Simulation summary

ScNbIr2Sb2 (Pmn21) by r2SCAN → static dielectric constant 22.9
La4O4S3 (No. 38) by r2SCAN → largest linear electro-optic coefficient 2.24 pm/V, largest EO figure of merit n³r 36.6 pm/V, maximum n³r/ε with ε along the applied field 2.87 pm/V
Sr4HfO6 (strontium hafnium oxide) (No. 167), evaluated at temperature T = 300 K by r2SCAN → cubic anharmonicity of the forces at classical thermal amplitudes as a percentage of the harmonic term 16, percent 4-phonon contribution to τ⁻¹ of heat-carrying phonons 8, percentage contribution of tunneling to thermal conductivity 15
GaSiSe (No. 166) by r²SCAN+rVV10 → rms vibrational amplitude of gallium in the c direction at 298 K 0.104 angstrom, Ga RMS displacement ⊥ c at 298 K 0.098 angstrom, rms vibrational amplitude of silicon in the c direction at 298 K 0.101 angstrom, Si RMS displacement ⊥ c at 298 K 0.086 angstrom, rms vibrational amplitude of selenium in the c direction at 298 K 0.107 angstrom, Se RMS displacement ⊥ c at 298 K 0.092 angstrom
Hf(P2S6)2 (No. 88) by r2SCAN → rms vibrational amplitude of hafnium in the c direction at 298 K 0.082 angstrom, Hf RMS displacement ⊥ c at 298 K 0.125 angstrom, rms vibrational amplitude of phosphorus in the c direction at 298 K 0.097 angstrom, P RMS displacement ⊥ c at 298 K 0.134 angstrom, rms vibrational amplitude of sulfur in the c direction at 298 K 0.122 angstrom, S RMS displacement ⊥ c at 298 K 0.161 angstrom
Ag3AsS4 (P-43n) by r2SCAN (remark: has imaginary modes) → highest polar LO phonon frequency 401 cm-1
Li3NbO4 (lithium niobium oxide) (No. 31), evaluated at temperature T = 300 K by r2SCAN → 50% quantile of the κL-weighted phonon frequency distribution for a 100 nm grain size 93 cm-1, 90% quantile of the κL-weighted phonon frequency distribution for a 100 nm grain size 281 cm-1
La2NiRuO6 (P21/c) by PBEsol+U → static dielectric constant 21.5
ordered Cd0.5Zn0.5Se (No. 31) by r²SCAN+rVV10 → root-mean-square displacement of cadmium atoms along a at 298 K 0.141 angstrom, rms vibrational amplitude of Cd in the b direction at 298 K 0.131 angstrom, rms vibrational amplitude of cadmium in the c direction at 298 K 0.146 angstrom, root-mean-square displacement of zinc atoms along a at 298 K 0.122 angstrom, rms vibrational amplitude of Zn in the b direction at 298 K 0.124 angstrom, rms vibrational amplitude of zinc in the c direction at 298 K 0.121 angstrom
Na2PtH4 (sodium platinum hydride) (No. 139), electron transport by r²SCAN+SOC → (PF/τ)_max (300 K) 3.3 ×10¹⁰ W/(m K² s), (PF/τ)_max (600 K) 9.2 ×10¹⁰ W/(m K² s), (PF/τ)_max (900 K) 21 ×10¹⁰ W/(m K² s)
Cu(AsF6)F (No. 74) by r2SCAN → minimum arsenic–fluorine bond distance d_min 1.70 angstrom, minimum copper–fluorine bond distance d_min 1.84 angstrom
BaSnSi3O9 (No. 188) by r2SCAN (remark: signs depend on the cell's orientation) → e22 component of the piezoelectric stress tensor 0.17 C/m2